Relaxed structures from a DFT study of interstitial Zn at the Ga core of the 30° Shockley partial in GaSb (F-43m)

They can include metastable forms and reference structures, such as a clean host or a free molecule. Learned potentials proposed many of the starting structures, and made any amorphous part.

The defect in the perfect supercell (Ga288Sb288Zn, charge +2), relaxed in r2SCAN:
577
Lattice="22.5373 -21.2484 0 22.5373 21.2484 0 0 0 17.3492" pbc="T T T"
Sb 22.542 -18.587 0.002
Ga 25.048 -17.705 0.001
Sb 25.042 -15.05 0.001
Sb 17.531 -15.045 0.001
Ga 20.036 -14.162 0.001
Ga 27.546 -14.168 0.001
Sb 12.522 -11.508 0.001
Sb 20.034 -11.508 0.001
Sb 27.541 -11.512 0.001
Ga 15.026 -10.624 0.001
Ga 22.537 -10.624 0.001
Ga 30.043 -10.63 0.004
Sb 15.026 -7.969 0.001
Sb 22.535 -7.969 0.001
Sb 30.039 -7.973 0.001
Ga 10.02 -7.084 0.001
Ga 17.529 -7.084 0.001
Ga 25.036 -7.082 0.002
Ga 32.541 -7.093 0.013
Sb 10.019 -4.429 0.001
Sb 17.529 -4.429 0.001
Sb 25.036 -4.427 0
Sb 32.519 -4.435 0.001
Sb 40.081 -4.437 0.022
Ga 5.018 -3.54 0.001
Ga 12.524 -3.545 0.001
Ga 20.031 -3.543 0.001
Ga 27.535 -3.536 0.001
Sb 5.014 -0.886 0.001
Sb 12.522 -0.89 0.001
Sb 20.031 -0.887 0.001
Sb 27.538 -0.882 0
Sb 42.579 -0.876 0.007
Sb 35.054 -0.848 0.002
Ga 0.013 0.008 0.003
Ga 7.519 -0.002 0.001
Ga 15.026 -0.006 0.001
Ga 22.533 0 0.001
Ga 30.036 0.009 0.004
Ga 37.569 0.016 0.013
Sb 7.514 2.653 0.001
Sb 15.025 2.65 0.001
Sb 22.535 2.655 0.001
Sb 30.044 2.662 0.001
Sb 37.564 2.668 0.001
Ga 10.018 3.534 0.001
Ga 17.528 3.532 0.001
Ga 25.038 3.542 0.001
Ga 32.546 3.548 0.001
Ga 40.07 3.551 0.004
Sb 10.014 6.191 0.002
Sb 17.531 6.19 0.004
Sb 25.041 6.197 0.001
Sb 32.553 6.202 0
Ga 12.518 7.069 0.003
Ga 20.035 7.075 0.001
Ga 27.544 7.084 0.001
Ga 35.057 7.087 0.002
Sb 12.515 9.728 0.007
Sb 20.039 9.733 0.005
Sb 27.548 9.739 0.001
Ga 15.014 10.609 0.012
Ga 22.544 10.62 0.001
Ga 30.052 10.624 0.001
Sb 15.04 13.27 0.022
Sb 22.545 13.277 0.005
Sb 30.053 13.279 0.001
Ga 17.539 14.159 0.018
Ga 25.051 14.165 0
Sb 25.05 16.821 0.004
Ga 20.044 17.723 0.012
Ga 34.977 -3.482 0.124
Ga 21.292 -17.701 2.17
Sb 28.797 -15.054 2.17
Sb 21.287 -15.047 2.17
Ga 16.278 -14.161 2.17
Ga 23.792 -14.164 2.17
Sb 16.278 -11.508 2.169
Sb 23.788 -11.51 2.17
Sb 31.296 -11.516 2.17
Ga 11.27 -10.624 2.17
Ga 18.782 -10.623 2.17
Ga 26.291 -10.625 2.17
Sb 11.271 -7.969 2.169
Sb 18.781 -7.968 2.17
Sb 26.288 -7.97 2.169
Sb 33.798 -7.977 2.174
Ga 13.774 -7.085 2.169
Ga 21.284 -7.083 2.17
Ga 28.789 -7.083 2.171
Ga 36.295 -7.094 2.178
Sb 6.264 -4.428 2.17
Sb 13.774 -4.43 2.17
Sb 21.283 -4.427 2.169
Sb 28.785 -4.427 2.17
Sb 36.323 -4.435 2.189
Ga 8.769 -3.543 2.169
Ga 16.277 -3.545 2.169
Ga 23.785 -3.54 2.169
Ga 31.281 -3.531 2.179
Ga 38.821 -3.523 2.178
Sb 1.259 -0.882 2.17
Sb 8.767 -0.888 2.17
Sb 16.277 -0.889 2.17
Sb 23.785 -0.885 2.169
Sb 31.292 -0.879 2.17
Sb 38.821 -0.874 2.174
Ga 3.764 0.002 2.169
Ga 11.271 -0.005 2.169
Ga 18.779 -0.003 2.169
Ga 26.286 0.004 2.169
Ga 33.789 0.017 2.18
Ga 41.326 0.013 2.174
Sb 3.759 2.656 2.17
Sb 11.269 2.651 2.17
Sb 18.781 2.653 2.17
Sb 26.29 2.658 2.169
Sb 33.803 2.668 2.17
Sb 41.323 2.665 2.17
Ga 6.264 3.539 2.17
Ga 13.773 3.533 2.169
Ga 21.283 3.538 2.169
Ga 28.791 3.546 2.17
Ga 36.308 3.55 2.171
Sb 13.772 6.19 2.17
Sb 21.286 6.195 2.17
Sb 28.796 6.2 2.169
Sb 36.311 6.203 2.169
Ga 8.762 7.076 2.17
Ga 16.274 7.072 2.17
Ga 23.79 7.081 2.169
Ga 31.3 7.085 2.169
Sb 16.279 9.731 2.173
Sb 23.792 9.737 2.17
Sb 31.303 9.739 2.169
Ga 11.259 10.614 2.174
Ga 18.783 10.616 2.171
Ga 26.297 10.624 2.169
Sb 18.791 13.273 2.179
Sb 26.298 13.279 2.17
Ga 21.294 14.167 2.171
Ga 28.803 14.165 2.169
Sb 21.294 16.822 2.173
Ga 23.799 17.712 2.17
Sb 22.542 -18.588 4.338
Ga 25.047 -17.705 4.338
Sb 25.042 -15.051 4.338
Sb 17.531 -15.046 4.338
Ga 20.036 -14.162 4.338
Ga 27.546 -14.168 4.338
Sb 12.522 -11.508 4.338
Sb 20.034 -11.508 4.338
Sb 27.542 -11.512 4.338
Ga 15.026 -10.624 4.338
Ga 22.537 -10.624 4.338
Ga 30.044 -10.628 4.338
Sb 15.026 -7.969 4.338
Sb 22.536 -7.969 4.338
Sb 30.042 -7.972 4.338
Ga 10.019 -7.084 4.338
Ga 17.529 -7.084 4.338
Ga 25.038 -7.082 4.338
Ga 32.54 -7.083 4.337
Sb 10.019 -4.429 4.338
Sb 17.529 -4.429 4.338
Sb 25.036 -4.427 4.338
Sb 32.544 -4.428 4.337
Sb 40.075 -4.427 4.338
Ga 5.015 -3.54 4.338
Ga 12.523 -3.545 4.338
Ga 20.031 -3.542 4.338
Ga 27.535 -3.537 4.338
Ga 35.038 -3.527 4.337
Sb 5.013 -0.886 4.338
Sb 12.522 -0.889 4.338
Sb 20.032 -0.887 4.338
Sb 27.538 -0.883 4.338
Sb 35.056 -0.876 4.338
Sb 42.578 -0.88 4.338
Ga 0.009 0.007 4.338
Ga 7.518 -0.002 4.338
Ga 15.025 -0.006 4.338
Ga 22.533 0 4.338
Ga 30.037 0.009 4.338
Ga 37.559 0.014 4.338
Sb 7.514 2.653 4.338
Sb 15.025 2.651 4.338
Sb 22.535 2.656 4.338
Sb 30.045 2.662 4.338
Sb 37.564 2.665 4.338
Ga 10.018 3.535 4.338
Ga 17.527 3.535 4.338
Ga 25.038 3.542 4.338
Ga 32.546 3.549 4.338
Ga 40.069 3.55 4.338
Sb 10.015 6.192 4.338
Sb 17.529 6.193 4.337
Sb 25.041 6.197 4.338
Sb 32.553 6.202 4.338
Ga 12.518 7.072 4.338
Ga 20.033 7.076 4.337
Ga 27.544 7.084 4.338
Ga 35.058 7.086 4.338
Sb 12.518 9.73 4.337
Sb 20.037 9.733 4.337
Sb 27.547 9.739 4.338
Ga 15.02 10.614 4.337
Ga 22.54 10.622 4.337
Ga 30.051 10.624 4.338
Sb 15.028 13.273 4.337
Sb 22.545 13.279 4.337
Sb 30.052 13.279 4.338
Ga 17.528 14.167 4.337
Ga 25.049 14.167 4.337
Sb 25.047 16.822 4.338
Ga 20.041 17.716 4.337
Ga 21.292 -17.701 6.505
Sb 28.797 -15.054 6.506
Sb 21.287 -15.048 6.506
Ga 16.278 -14.161 6.506
Ga 23.792 -14.164 6.506
Sb 16.278 -11.508 6.507
Sb 23.788 -11.51 6.507
Sb 31.296 -11.516 6.505
Ga 11.27 -10.624 6.506
Ga 18.782 -10.623 6.506
Ga 26.291 -10.625 6.506
Sb 11.271 -7.969 6.506
Sb 18.781 -7.969 6.507
Sb 26.288 -7.97 6.507
Sb 33.798 -7.977 6.501
Ga 13.774 -7.085 6.506
Ga 21.284 -7.083 6.506
Ga 28.789 -7.083 6.504
Ga 36.295 -7.094 6.497
Sb 6.265 -4.428 6.505
Sb 13.774 -4.43 6.506
Sb 21.283 -4.428 6.506
Sb 28.786 -4.427 6.506
Sb 36.323 -4.436 6.485
Ga 8.769 -3.543 6.506
Ga 16.277 -3.545 6.506
Ga 23.785 -3.54 6.506
Ga 31.282 -3.531 6.495
Ga 38.82 -3.523 6.497
Sb 1.259 -0.882 6.505
Sb 8.767 -0.888 6.506
Sb 16.277 -0.889 6.506
Sb 23.785 -0.885 6.506
Sb 31.292 -0.879 6.506
Sb 38.821 -0.875 6.501
Ga 3.765 0.002 6.506
Ga 11.271 -0.005 6.506
Ga 18.779 -0.004 6.506
Ga 26.286 0.004 6.506
Ga 33.789 0.016 6.496
Ga 41.326 0.013 6.501
Sb 3.76 2.656 6.506
Sb 11.269 2.651 6.506
Sb 18.781 2.653 6.505
Sb 26.29 2.658 6.506
Sb 33.803 2.667 6.506
Sb 41.323 2.664 6.505
Ga 6.264 3.539 6.506
Ga 13.773 3.533 6.506
Ga 21.283 3.538 6.506
Ga 28.791 3.546 6.506
Ga 36.308 3.55 6.505
Sb 13.772 6.19 6.505
Sb 21.286 6.195 6.505
Sb 28.796 6.2 6.506
Sb 36.311 6.203 6.507
Ga 8.763 7.076 6.505
Ga 16.274 7.073 6.505
Ga 23.79 7.081 6.506
Ga 31.299 7.085 6.507
Sb 16.279 9.732 6.502
Sb 23.793 9.737 6.504
Sb 31.303 9.739 6.506
Ga 11.26 10.614 6.501
Ga 18.783 10.615 6.504
Ga 26.297 10.624 6.506
Sb 18.792 13.273 6.495
Sb 26.298 13.279 6.505
Ga 21.295 14.167 6.504
Ga 28.803 14.165 6.506
Sb 21.293 16.822 6.502
Ga 23.799 17.712 6.505
Ga 34.978 -3.484 8.551
Sb 22.542 -18.587 8.674
Ga 25.048 -17.705 8.675
Sb 25.042 -15.05 8.675
Sb 17.531 -15.045 8.675
Ga 20.036 -14.162 8.675
Ga 27.547 -14.168 8.675
Sb 12.522 -11.508 8.675
Sb 20.034 -11.508 8.675
Sb 27.542 -11.512 8.675
Ga 15.026 -10.624 8.675
Ga 22.537 -10.624 8.675
Ga 30.043 -10.63 8.672
Sb 15.026 -7.969 8.675
Sb 22.535 -7.969 8.675
Sb 30.039 -7.973 8.674
Ga 10.02 -7.084 8.675
Ga 17.529 -7.084 8.675
Ga 25.036 -7.082 8.674
Ga 32.541 -7.094 8.662
Sb 10.019 -4.429 8.675
Sb 17.529 -4.429 8.675
Sb 25.036 -4.427 8.675
Sb 32.519 -4.436 8.675
Sb 40.082 -4.437 8.653
Ga 5.019 -3.54 8.675
Ga 12.523 -3.545 8.675
Ga 20.031 -3.543 8.675
Ga 27.535 -3.536 8.674
Sb 5.014 -0.885 8.674
Sb 12.522 -0.89 8.675
Sb 20.031 -0.887 8.675
Sb 27.538 -0.882 8.675
Sb 42.58 -0.876 8.668
Sb 35.055 -0.849 8.675
Ga 0.013 0.008 8.672
Ga 7.519 -0.002 8.675
Ga 15.025 -0.007 8.675
Ga 22.533 -0.001 8.675
Ga 30.036 0.009 8.672
Ga 37.569 0.016 8.662
Sb 15.025 2.65 8.674
Sb 7.514 2.654 8.675
Sb 22.535 2.655 8.675
Sb 30.044 2.662 8.675
Sb 37.564 2.667 8.674
Ga 10.018 3.534 8.675
Ga 17.528 3.532 8.675
Ga 25.037 3.542 8.675
Ga 32.546 3.548 8.675
Ga 40.07 3.55 8.672
Sb 10.014 6.191 8.674
Sb 17.532 6.19 8.671
Sb 25.041 6.197 8.674
Sb 32.553 6.201 8.676
Ga 12.518 7.068 8.672
Ga 20.035 7.075 8.675
Ga 27.544 7.084 8.675
Ga 35.057 7.087 8.674
Sb 12.515 9.728 8.668
Sb 20.039 9.734 8.67
Sb 27.548 9.739 8.674
Ga 15.014 10.609 8.663
Ga 22.544 10.62 8.674
Ga 30.052 10.624 8.675
Sb 15.04 13.27 8.653
Sb 22.545 13.276 8.67
Sb 30.053 13.279 8.675
Ga 17.54 14.158 8.656
Ga 25.051 14.165 8.675
Sb 25.051 16.821 8.67
Ga 20.045 17.723 8.663
Ga 21.293 -17.701 10.842
Sb 28.797 -15.053 10.844
Sb 21.287 -15.047 10.844
Ga 16.278 -14.162 10.843
Ga 23.792 -14.165 10.843
Sb 16.278 -11.508 10.844
Sb 23.788 -11.51 10.844
Sb 31.294 -11.515 10.842
Ga 11.27 -10.624 10.844
Ga 18.782 -10.624 10.844
Ga 26.291 -10.626 10.843
Sb 11.271 -7.969 10.844
Sb 18.781 -7.969 10.844
Sb 26.287 -7.97 10.843
Sb 33.776 -7.978 10.846
Ga 13.775 -7.085 10.844
Ga 21.284 -7.083 10.844
Ga 28.787 -7.082 10.84
Ga 36.279 -7.119 10.796
Sb 6.266 -4.428 10.843
Sb 13.774 -4.43 10.844
Sb 21.282 -4.428 10.844
Sb 28.785 -4.427 10.844
Sb 36.275 -4.402 10.784
Ga 8.771 -3.543 10.844
Ga 16.277 -3.545 10.844
Ga 23.784 -3.54 10.843
Ga 31.279 -3.526 10.844
Ga 38.84 -3.5 10.797
Sb 1.261 -0.88 10.841
Sb 8.768 -0.888 10.844
Sb 16.277 -0.89 10.844
Sb 23.785 -0.885 10.844
Sb 31.288 -0.876 10.844
Sb 38.814 -0.853 10.847
Ga 3.769 0.003 10.843
Ga 11.272 -0.006 10.844
Ga 18.78 -0.005 10.844
Ga 26.285 0.004 10.843
Ga 33.784 0.015 10.845
Ga 41.33 0.014 10.829
Sb 3.761 2.658 10.843
Sb 11.269 2.65 10.843
Sb 18.781 2.651 10.843
Sb 26.289 2.658 10.844
Sb 33.803 2.667 10.845
Sb 41.321 2.666 10.842
Ga 6.266 3.539 10.843
Ga 13.773 3.529 10.843
Ga 21.284 3.537 10.843
Ga 28.79 3.546 10.843
Ga 36.306 3.551 10.84
Sb 13.771 6.188 10.841
Sb 21.287 6.194 10.842
Sb 28.796 6.2 10.844
Sb 36.31 6.204 10.843
Ga 8.764 7.075 10.842
Ga 16.277 7.057 10.842
Ga 23.791 7.079 10.843
Ga 31.299 7.086 10.844
Sb 16.292 9.722 10.818
Sb 23.795 9.736 10.842
Sb 31.303 9.74 10.844
Ga 11.26 10.61 10.829
Ga 18.798 10.61 10.845
Ga 26.299 10.623 10.843
Sb 18.796 13.271 10.817
Sb 26.3 13.278 10.842
Ga 21.305 14.155 10.845
Ga 28.805 14.165 10.843
Sb 21.308 16.813 10.817
Ga 23.816 17.715 10.842
Sb 22.543 -18.583 13.013
Ga 25.051 -17.704 13.012
Sb 17.531 -15.045 13.013
Sb 25.042 -15.05 13.013
Ga 20.037 -14.162 13.013
Ga 27.547 -14.169 13.012
Sb 12.522 -11.508 13.012
Sb 20.033 -11.508 13.013
Sb 27.541 -11.513 13.012
Ga 15.026 -10.624 13.012
Ga 22.537 -10.624 13.013
Ga 30.044 -10.632 13.012
Sb 15.026 -7.969 13.013
Sb 22.535 -7.969 13.013
Sb 30.03 -7.975 13.012
Ga 10.02 -7.084 13.012
Ga 17.529 -7.084 13.013
Ga 25.037 -7.082 13.012
Ga 32.526 -7.09 13.012
Zn 37.567 -5.31 13.011
Sb 10.02 -4.429 13.013
Sb 17.529 -4.429 13.012
Sb 25.035 -4.427 13.012
Sb 32.524 -4.438 13.012
Sb 40.136 -4.402 13.012
Ga 5.021 -3.539 13.012
Ga 12.524 -3.545 13.013
Ga 20.031 -3.543 13.012
Ga 27.533 -3.537 13.012
Ga 35.002 -3.503 13.011
Sb 5.015 -0.885 13.012
Sb 12.522 -0.89 13.013
Sb 20.031 -0.888 13.012
Sb 27.536 -0.883 13.012
Sb 35.059 -0.855 13.013
Sb 42.577 -0.849 13.012
Ga 0.025 0.013 13.012
Ga 7.52 -0.002 13.013
Ga 15.026 -0.007 13.012
Ga 22.533 -0.001 13.012
Ga 30.034 0.011 13.012
Ga 37.56 0.029 13.012
Sb 15.025 2.649 13.012
Sb 7.515 2.654 13.013
Sb 22.535 2.655 13.012
Sb 30.044 2.663 13.012
Sb 37.562 2.677 13.013
Ga 10.02 3.533 13.012
Ga 17.529 3.53 13.012
Ga 25.037 3.542 13.012
Ga 32.545 3.55 13.012
Ga 40.072 3.55 13.013
Sb 10.012 6.19 13.012
Sb 17.532 6.189 13.012
Sb 25.041 6.197 13.012
Sb 32.552 6.203 13.012
Ga 12.519 7.057 13.012
Ga 20.037 7.071 13.012
Ga 27.545 7.083 13.012
Ga 35.057 7.086 13.012
Sb 12.49 9.723 13.012
Sb 20.044 9.73 13.012
Sb 27.548 9.739 13.012
Ga 15.024 10.463 13.011
Ga 22.549 10.616 13.012
Ga 30.052 10.624 13.012
Sb 15.025 13.212 13.012
Sb 22.55 13.274 13.012
Sb 30.053 13.279 13.012
Ga 17.586 14.128 13.012
Ga 25.056 14.165 13.012
Sb 25.052 16.821 13.012
Ga 20.189 17.765 13.011
Ga 21.293 -17.701 15.183
Sb 28.797 -15.053 15.182
Sb 21.287 -15.047 15.182
Ga 16.278 -14.162 15.182
Ga 23.792 -14.165 15.182
Sb 16.278 -11.508 15.181
Sb 23.788 -11.51 15.181
Sb 31.293 -11.516 15.182
Ga 11.27 -10.624 15.181
Ga 18.782 -10.624 15.181
Ga 26.291 -10.626 15.182
Sb 11.271 -7.969 15.181
Sb 18.781 -7.969 15.181
Sb 26.287 -7.97 15.182
Sb 33.775 -7.979 15.178
Ga 13.775 -7.085 15.181
Ga 21.284 -7.083 15.181
Ga 28.787 -7.082 15.184
Ga 36.279 -7.12 15.227
Sb 6.266 -4.428 15.182
Sb 13.774 -4.43 15.181
Sb 21.282 -4.428 15.181
Sb 28.786 -4.427 15.18
Sb 36.274 -4.403 15.241
Ga 8.771 -3.543 15.181
Ga 16.278 -3.545 15.181
Ga 23.784 -3.54 15.181
Ga 31.28 -3.526 15.18
Ga 38.84 -3.501 15.226
Sb 1.261 -0.88 15.184
Sb 8.768 -0.888 15.182
Sb 16.277 -0.89 15.181
Sb 23.785 -0.885 15.181
Sb 31.288 -0.876 15.181
Sb 38.813 -0.853 15.178
Ga 3.769 0.003 15.181
Ga 11.272 -0.006 15.181
Ga 18.78 -0.005 15.181
Ga 26.285 0.004 15.181
Ga 33.784 0.015 15.18
Ga 41.329 0.015 15.195
Sb 3.76 2.658 15.182
Sb 11.269 2.65 15.182
Sb 18.781 2.651 15.182
Sb 26.289 2.658 15.181
Sb 33.802 2.667 15.18
Sb 41.322 2.667 15.183
Ga 6.266 3.539 15.182
Ga 13.773 3.529 15.181
Ga 21.284 3.537 15.181
Ga 28.791 3.546 15.182
Ga 36.306 3.551 15.185
Sb 13.771 6.188 15.184
Sb 21.287 6.194 15.182
Sb 28.796 6.2 15.181
Sb 36.31 6.204 15.182
Ga 8.763 7.074 15.183
Ga 16.277 7.057 15.182
Ga 23.791 7.079 15.181
Ga 31.299 7.086 15.181
Sb 16.292 9.723 15.206
Sb 23.795 9.736 15.182
Sb 31.303 9.74 15.181
Ga 11.258 10.609 15.195
Ga 18.797 10.61 15.179
Ga 26.299 10.623 15.181
Sb 18.796 13.27 15.206
Sb 26.299 13.278 15.182
Ga 21.305 14.155 15.179
Ga 28.804 14.165 15.181
Sb 21.306 16.813 15.206
Ga 23.815 17.715 15.182
